Computed values

PBEsol run on otherwise clean Si(001)-2×1, band of the symmetric Ge-Si stretch of SiH2 bonded to two Ge (one mode per cell) at the reacting site before the step SiH2* → SiH* + H* (bridging neighbouring atoms of two dimers in one row (Ge and Ge)), 2.4 nm² cell finished: avg. bond length (stretching bonds) = 2.444 Å
ωB97M-V/C-PCM//B3LYP-D4 run on Ge-O bond breaking by HF(aq) plus H₃O⁺(aq) in SiGe modeled as a Ge(SiH₃)₃-OH cluster, 3 further explicit waters, etchant at 1 mol/L, its parts already together, associative path (remark: this method missed its lab check; the change with temperature is unreliable; rough, as its top isn't a saddle) finished: base-10 logarithm of the per-bond Eyring rate in s⁻¹ at 80 °C and a pre-associated etchant concentration of 1 mol L⁻¹ = 7.1
ωB97M-V/SMD//B3LYP-D4 run on first saddle point on the pathway for aqueous-phase Si–N cleavage by HF in a SiF₃–NHSiH₃ cluster representing silicon nitride, 1 further explicit water, etchant at 1 mol/L, associative path; at this point: Si-F forms and H transfer finished: Wiberg bond index of the Si–N bond to the leaving group = 0.84, q_IAO(central Si) = 2.03 e, leaving-nitrogen IAO charge = -1.21 e, Si-F Wiberg bond order (forming bond) = 0.20
HSE06 on r²SCAN geometries run on amorphous ternary oxide containing indium and zinc in a mole ratio of 5 to 1, O atom (bonded to 3 In; 3.73 Å from the defect) at interstitial H (charge -1; as a hydroxyl; nearest metals Zn at 2.2 Å, In at 2.3 Å, In at 2.6 Å, In at 2.8 Å and In at 3.4 Å) (remark: such values missed their lab check; a learned potential made the glass; it may ionize in a larger cell; metals trap two of the electrons, and in HSE06 such forms are almost never as stable as charge +1) finished: nuclear quadrupole coupling constant C_Q of ¹⁷O = 4.85 MHz
ωB97M-V/SMD//B3LYP-D4 run on the aqueous oxidation of the Si-Si bond of Si(OH)F-Si on an edge of a ten-atom cage cut from silicon and capped with H, as on a (100) face (a cluster model of silicon) by peracetic acid with HF, 3 further explicit waters, etchant at 1 mol/L, its parts already together, multistep oxidation (remark: this method missed its lab check) finished: free energy of the pre-reaction complex with respect to the isolated reactants at 25 °C = 17.4 kJ mol⁻¹, Gibbs energy change from the separated reactants to the first intermediate (adduct) at 25 °C = 42.2 kJ mol⁻¹, G_rel of intermediate 2 (adduct, 25 °C, reference: reactants at infinite separation) = 30.5 kJ mol⁻¹, Gibbs energy of the third transition state relative to the separated reactants (Si-O forms, Si-Si breaks, O-O breaks and 4 H transfers, 25 °C) = 61.1 kJ/mol, ΔG(separated reactants → product complex) at 25 °C = -515.7 kJ mol⁻¹
r2SCAN run on Ni₂Si in Pnma, free-standing 0.81 nm diameter [010] nanowire, 18 atoms per repeat, as Ni12Si6, 300 K, current along the wire, by projection on atomic spheres (remark: partly reconstructed from the ideal cut) finished: fraction of the ballistic conductance carried by undercoordinated atoms = 81.0 %
ωB97M-V//r²SCAN+rVV10 run on α-cristobalite SiO2(101) with 4.9 single silanols per nm², reaction O-H* + Cr(acac)3 → O-Cr(acac)2* + Hacac (first ligand exchange), 1.63 nm² cell (remark: not checked against measurements; a structure isn't fully relaxed) finished: precursor-state adsorption energy before reaction (negative = bound) = -1.53 eV, overall reaction energy, from separated reactants to separated products = 0.13 eV, E_rxn at the most stable site found (separated products vs. separated reactants) = -0.56 eV, ΔE_rxn from the separated reactants to the adsorbed products, prior to desorption = -1.40 eV
ωB97X-D3(BJ) run on exit-channel complex of the gas-phase Ta(CH₃O)₅ + Si₂H₆ → TaH(CH₃O)₄ + CH₃OSiH₂SiH₃ ligand exchange, singlet finished: r(Ta–O) of the scissile bond = 2.28 Å, Mayer bond order of the Ta–O bond broken in the reaction = 0.27, r(Si–H) of the scissile bond = 2.33 Å, Mayer bond order of the Si–H bond broken in the reaction = 0.10, Ta-H internuclear distance for the bond formed in going from reactants to products = 1.84 Å, Mayer bond order of the Ta–H bond formed in the reaction = 0.82
rev-vdW-DF2 run on bare Cu(100), ordered monolayer of the phosphonic acid C11H23O3P (R-PO(OH)2 → RPO3H* + ½ H2, R = undec-10-enyl) (remark: not checked against measurements; a small difference, which magnifies errors) finished: reaction energy per additional molecule as coverage goes from 3.94 to 4.51 nm⁻² (negative if favourable) = -3.1 eV
optB88-vdW on rev-vdW-DF2 geometries run on clean Pt(111), ordered monolayer of the sulfonic acid C18H38O3S (R-SO3H → RSO3* + ½ H2, R = octadecyl) (remark: this kind of calculation missed its lab check; at one density or more, includes a rearrangement of the surface) finished: packing density with the lowest energy per molecule among 3.75, 4.28 and 5 = 4.28 molecules/nm²
PBEsol at r²SCAN's lattice run on wurtzite GaN in P63mc, F on N's site next to Sn on Ga's site, charge +1, C1 but nearly Cs symmetry, atom: the defect's F, with 3 Ga as neighbours finished: highest single-atom vibrational wavenumber with all other atoms frozen = 322 cm-1
rev-vdW-DF2 run on Rh(CH₂CHCH₂)₃* dissociation to Rh(CH₂CHCH₂)₂* + CH₂CHCH₂* on CH₂CHCH₂-precovered Rh(111) (3.2 CH₂CHCH₂ nm⁻²), 1.57 nm² cell (remark: this method missed its lab check on clean surfaces' barriers; only an estimate, as no saddle converged) finished: activation energy (E_a) relative to the adsorbed reactant state = 0.95 eV, transition-state energy relative to the gas-phase reactant = 0.51 eV
PBEsol run on zinc-blende GaAs in F4̄3m, silver interstitial defect (Agᵢ), in the lowest form on its migration path (remark: a rival form or path lies close; the same calculation in r2SCAN missed its lab check) finished: triply degenerate eigenvalue of the elastic dipole tensor (q = +1, E_F = E_v, > 0 for dilatation of the crystal) = 7.5 eV
r²SCAN with half a core hole run on amorphous ternary oxide containing indium and zinc in a mole ratio of 1 to 5, O atom (neighbours Zn at 1.95 Å (which has 4 O), Zn at 1.96 Å (4 O), Zn at 1.96 Å (4 O), Zn at 1.99 Å (4 O)), defect-free, quenched sample 1, rearranged to a lower form, 1 eV broadening, energy scale calibrated to ZnO's measured peak (remark: such values missed their lab check; a learned potential made the glass) finished: onset energy of the oxygen K-edge NEXAFS spectrum at the 0.25 Mb level = 532.44 eV, O K-edge XAS centroid (528–548 eV) = 538.83 eV, 1st peak energy in O K-XANES (of 2 peaks) = 537.9 eV, O K-edge absorption peak energy (2nd of 2 peaks) = 543.5 eV
rev-vdW-DF2 run on the reaction Ni(CH2CHCH2)(Cp)* → Ni(cyclo[CCHCHCHCH])(CH2CHCH2)* + H* on Ni/Si-terminated NiSi(010) (axes b < a < c) (remark: this method puts whole depositions too far uphill; an adsorbate's ring lies on the surface, and has nearly left its metal) finished: reaction energy with each species adsorbed separately = -0.65 eV
DD-r²SCAN run on bixbyite In₂O₃, hydrogen–nitrogen complex (Hᵢ–N_{O}), net spin 1 μB at charge +3 and 0 μB at charge +2, in a metastable form at charge +2 (remark: it has rearranged away from the named sites; one charge is never the lowest (negative U); the pair isn't bound at some charges; such values missed their lab check) finished: relaxation energy in charge state +3, from the equilibrium geometry of charge state +2 = 1.34 eV, Huang–Rhys factor in charge state +3, starting from the geometry of charge state +2 = 44, effective phonon frequency ħΩ for charge state +3 in the +3/+2 configuration coordinate diagram = 27 meV, relaxation energy in charge state +2, from the equilibrium geometry of charge state +3 = 1.55 eV, Huang–Rhys factor in charge state +2, starting from the geometry of charge state +3 = 45, effective phonon frequency ħΩ for charge state +2 in the +3/+2 configuration coordinate diagram = 31 meV
r²SCAN molecular dynamics run on SiC in P6₃mc, recoiling C atom, 4H polytype, on one of the polytype's inequivalent sites, bonded to 4 Si, 192-atom cell at 0 K, kicked along [-1 0.52 0.48 0.73], 45° from pointing at a bonded neighbour, on a line that passes 0.9 Å from the Si atom 4.3 Å ahead, one trajectory after a recoil of 27.1 eV finished: displacement of the primary knock-on atom from its lattice site at 23.77 fs = 3.17 Å, displacement of the primary knock-on atom from its lattice site at 35.57 fs = 3.76 Å, displacement of the primary knock-on atom from its lattice site at 53.82 fs = 4.31 Å, displacement of the primary knock-on atom from its lattice site at 81.29 fs = 4.20 Å, displacement of the primary knock-on atom from its lattice site at 121.29 fs = 4.23 Å, displacement of the primary knock-on atom from its lattice site at 182.94 fs = 4.16 Å
rev-vdW-DF2 run on the reaction Ru(CH2CHCHCH2)(CO)3* → Ru(CO)3* + CH2CHCHCH2* on Ru(0001) precovered with 10.1 O per nm², 1.59 nm² cell (remark: this method missed its lab check on clean surfaces' barriers; a ligand is bound by another atom than usual; the barrier may be too high, as the path starts above the reactants' lowest state; only an estimate, as no saddle converged) finished: activation energy (E_a) relative to the adsorbed reactant state = 0.79 eV
HSE06 (relaxed in HSE06) + transition-state theory with r²SCAN prefactors run on interstitial H in non-crystalline In-Si oxide of metal ratio In:Si = 14:1, 152-atom sample no. 3 (remark: a learned potential made the glass; the activation energy is too high, to judge by measurements on In-Ga-Zn oxides) finished: activation energy of diffusion for the defect in the +1 charge state, 100–400 °C = 1.25 eV, log10 of the pre-exponential factor of the diffusion coefficient in cm²/s, q = +1, from 100 to 400 °C = -1.3
rev-vdW-DF2 run on Al(CH₃CH(CH₂)CH₃)Cl fragment adsorbed on the (110) surface of RuAl terminated by both aluminum and ruthenium finished: nearest surface Ru distance from adsorbate Al = 2.44 Å, shortest bond from adsorbate Al to surface Al = 2.73 Å, nearest surface Ru distance from adsorbate Cl = 2.59 Å, internal Al-C bond length of the adsorbate = 2.01 Å, C–C bond length in the adsorbate = 1.53 Å, internal C-H bond length of the adsorbate = 1.15 Å
r2SCAN run on amorphous oxide with a metal composition of In:Ga:Zn = 3:1:1, Ga atom (bonded to 4 O; 3.21 Å from the defect) at interstitial H (charge -1; as a hydroxyl; nearest metals In at 2.4 Å, In at 2.7 Å, In at 2.7 Å, In at 3.0 Å and Ga at 3.2 Å) (remark: not checked against measurements; a learned potential made the glass; the structure isn't a minimum in HSE06; it may ionize in a larger cell; metals trap two of the electrons, and in HSE06 such forms are almost never as stable as charge +1; without the cell's charged background, about 0.2 eV higher per unit of positive charge; with the core hole its sign may differ) finished: initial-state Ga 1s core-level shift (CLS) from the mean Ga binding energy in the defect-free film = 0.12 eV, Ga 1s binding energy shift in the initial-state approximation, relative to the same atom without the defect = 0.21 eV
r²SCAN ΔSCF on r²SCAN+rVV10 geometries run on hydroxylated wurtzite ZnO(10-10), with 3.0 terminal OH, 3.0 bridging OH and 3.0 H2O per nm², B atom (in BCl2; bonded to 2 Cl, and to 2 O of the surface) of the adsorbed product of the step O-H* + BCl3 → O-BCl2* + HCl, coverage 0.75 per nm² (remark: its lab check passed, but had no case like this; the product may have lower forms) finished: B 1s BE (vs. E_vac of the adsorbate-free surface, one-point calibration to experiment) = 197.64 eV
ωB97M-V//ωB97X-D3(BJ) run on the reactant complex of the gas-phase ligand exchange Nb(CH3)3Cl2 + SiH3N(CH3)2 → Nb(N(CH3)2)(CH3)2Cl2 + SiH3CH3, singlet (remark: not checked against measurements) finished: ΔH(298 K) relative to separated reactants = -16.8 kJ mol⁻¹
HSE06 on r²SCAN geometries run on amorphous oxide with a metal composition of In:Ga:Zn = 1:1:4, O atom (bonded to 2 Ga and 2 Zn; 3.15 Å from the defect) at interstitial H (charge -1; as H on metal; nearest metals Zn at 1.8 Å, Ga at 1.8 Å, Zn at 2.2 Å, Zn at 2.5 Å and Zn at 2.7 Å) (remark: such values missed their lab check; a learned potential made the glass; usually not the lowest form at this charge) finished: nuclear quadrupole coupling constant C_Q of ¹⁷O = 1.13 MHz
r²SCAN+rVV10//rev-vdW-DF2 run on the reaction CH3N(CH3)CH2CH(O)N(CH3)CH3* → CH3N(CH3)CH(O)CHN(CH3)CH3* + H* on Co(0001) (remark: not checked against measurements) finished: reaction energy with each species adsorbed separately = 0.32 eV
RPBE//rev-vdW-DF2 run on Si₂H₆ adsorbate on the silicon-terminated (110) face of Mo₃Si already covered by 8.9 additional silicon atoms per square nanometer, 1.35 nm² cell (remark: the same calculation in rev-vdW-DF2 missed its lab check on clean surfaces; an adsorbate has partly split; it binds differently on the clean surface) finished: weakening of adsorption relative to the clean surface (positive if weaker) = 1.04 eV
rev-vdW-DF2 run on clean anatase TiO₂(101) surface, ordered monolayer of the phosphonic acid C6H6F9O3P (R-PO(OH)2 → RPO3H* + H*, R = 1H,1H,2H,2H-perfluorohexyl, H* on a surface anion) (remark: not checked against measurements; a small difference, which magnifies errors) finished: reaction energy per additional molecule as coverage goes from 2.07 to 2.58 nm⁻² (negative if favourable) = -3.0 eV, reaction energy per additional molecule as coverage goes from 2.58 to 3.45 nm⁻² (negative if favourable) = -2.4 eV
a mean-field microkinetic model on optB88-vdW//rev-vdW-DF2 (worse than guessing on published processes) run on thermal ALD of MoSi₂ by sequential Mo(PF₃)₆ and then SiH₄ exposures on Mo/Si-terminated tetragonal-phase MoSi₂(110), doses: 10 Pa for 2 s then 100 Pa for 10 s, with 5 s purges (remark: this model missed its lab check; no growth of MoSi2; that may be false, as this functional puts deposition too far uphill) finished: net growth per cycle of molybdenum at a deposition temperature of 400 °C = 0.00 atoms/nm², net growth per cycle of silicon at a deposition temperature of 400 °C = 0.00 atoms/nm²
LAK on r²SCAN geometries run on amorphous oxide with a metal composition of In:Ga:Zn = 1:2:1, Ga atom (bonded to 4 O; 2.94 Å from the defect) at an O vacancy holding two H (charge +2; as one H on metal and a hydroxyl; the missing O was bonded to 2 Ga and 1 Zn; nearest metals Ga at 1.7 Å, Zn at 2.1 Å, Ga at 2.9 Å, Ga at 3.1 Å and Zn at 3.3 Å) (remark: such values missed their lab check; a learned potential made the glass; includes a lasting rearrangement of the glass) finished: ⁷¹Ga quadrupolar coupling constant C_Q = -16.4 MHz
r²SCAN+rVV10 on r²SCAN geometries run on isolated Ge atom dissolved in sp²-bonded a-BN, Fermi level at mid-gap (remark: not checked against measurements; the glass is a bond-switching model; no lower charge was tried; the guest binds to a flaw of the glass in some cells) finished: q of the most stable charge state = 0.00 e
PBEsol run on Mn4 cluster on Ti(0001) (remark: the slab's magnetism may be an artefact; the same calculation in r2SCAN+rVV10 missed its lab check; reactions weren't searched for, so a lower one may exist) finished: ΔE (surface-bond-breaking vs lowest-energy intact configuration) = -0.50 eV
DD-PBE0 on HSE06 geometries run on wurtzite AlN in P63mc, Si on Al's site next to Zr on Al's site, charge +1, spin 1/2, about C1 symmetry, nucleus: Al with 4 N at 1.87 to 1.92 Å, 2.99 Å from the atom with the most spin (remark: the isotropic part lacks core polarization) finished: a_iso(²⁷Al) = 24.7 MHz, ²⁷Al anisotropic hyperfine constant b (A∥ = a + 2b) = -0.35 MHz